Computed values

BaPdGe3 (I4mm) by DFT (r2SCAN) (remark: without LO-TO splitting) => highest-frequency Γ mode without LO–TO splitting 202 cm-1
InKMg₂S₄ (I-42m), lattice fixed to that of Mg₂AgInS₄ by DFT (r2SCAN) (remark: without LO-TO splitting) => highest-frequency Γ mode without LO–TO splitting 397 cm-1
Ag2CuAsTe4 (I-4) by DFT (PBEsol) (remark: without LO-TO splitting) => highest-frequency Γ mode without LO–TO splitting 191 cm-1
Mg₅S₄Te (I-4m2) by r2SCAN+D3(BJ) (remark: without LO-TO splitting) => highest-frequency Γ mode without LO–TO splitting 395 cm-1
C38-type AlMnGe by DFT (r2SCAN) (remark: without LO-TO splitting) => highest-frequency Γ mode without LO–TO splitting 344 cm-1
CuAlRu₂ (R-3m), lattice fixed to that of Ru₂NiCu by DFT (r2SCAN) (remark: without LO-TO splitting) => highest-frequency Γ mode without LO–TO splitting 393 cm-1
AlGa₂BP₄ (R3m), -0.75% (11-20) biaxial strain by DFT (r2SCAN) (remark: without LO-TO splitting) => highest-frequency Γ mode without LO–TO splitting 735 cm-1
ottemannite Sn₂S₃, -0.5% (001) biaxial strain by rVV10 (remark: without LO-TO splitting) => highest-frequency Γ mode without LO–TO splitting 294 cm-1
GeC (P4₂/mnm) by PET-OMAD-S+D3(BJ) (machine-learned potential) (remark: without LO-TO splitting) => highest-frequency Γ mode without LO–TO splitting 813 cm-1
W2Mo3 (I4/mmm) by DFT (PBEsol) (remark: without LO-TO splitting) => highest-frequency Γ mode without LO–TO splitting 245 cm-1
AuPt (Pm-3m) by hybrid DFT (HSE06) (remark: without LO-TO splitting) => highest-frequency Γ mode without LO–TO splitting 156 cm-1
GaCo₃Sc₂ (R-3m), +0.5% uniaxial strain parallel to [1-100] by hybrid DFT (HSE06) (remark: without LO-TO splitting) => highest-frequency Γ mode without LO–TO splitting 364 cm-1
Rb2TeO4 (I-42m) by DFT (r2SCAN) (remark: without LO-TO splitting) => highest-frequency Γ mode without LO–TO splitting 794 cm-1
GaLaSe₂ (P2₁), +2% (001) biaxial strain by DFT (r2SCAN) (remark: without LO-TO splitting) => highest-frequency Γ mode without LO–TO splitting 217 cm-1
NbTaGe (Fmmm), -2% uniaxial strain parallel to [001] by DFT (PBEsol) (remark: without LO-TO splitting) => highest-frequency Γ mode without LO–TO splitting 316 cm-1
Mg₄N₂ClI (R-3m) by PET-OMat-S (machine-learned potential) (remark: without LO-TO splitting) => highest-frequency Γ mode without LO–TO splitting 482 cm-1
In₂MgCa (Fm-3m) by PET-OMAD-S (machine-learned potential) (remark: without LO-TO splitting) => highest-frequency Γ mode without LO–TO splitting 184 cm-1
Sc2CuSn (F-43m) by PET-MAD-S 1.6 (machine-learned potential) (remark: without LO-TO splitting) => highest-frequency Γ mode without LO–TO splitting 211 cm-1
chalcopyrite SnZnSb₂, +0.75% (110) biaxial strain by SevenNet-0+D3(BJ) (machine-learned potential) (remark: without LO-TO splitting) => highest-frequency Γ mode without LO–TO splitting 190 cm-1
LuCsO₂ (P6₃/mmc) by DFT (PBEsol) (remark: without LO-TO splitting) => highest-frequency Γ mode without LO–TO splitting 476 cm-1
γ''-Ni₃Nb (I4/mmm), -1% uniaxial strain parallel to [001] by hybrid DFT (HSE06) (remark: without LO-TO splitting) => highest-frequency Γ mode without LO–TO splitting 251 cm-1
Cd5Mg3Se4Te4 (R3m) by MACE-MPA-0 (machine-learned potential) (remark: without LO-TO splitting) => highest-frequency Γ mode without LO–TO splitting 274 cm-1
Zn2Si (Fm-3m) by WC (remark: without LO-TO splitting) => highest-frequency Γ mode without LO–TO splitting 267 cm-1
In₅Mg₃Pt₄ (P-43m) by PET-OMat-S (machine-learned potential) (remark: without LO-TO splitting) => highest-frequency Γ mode without LO–TO splitting 218 cm-1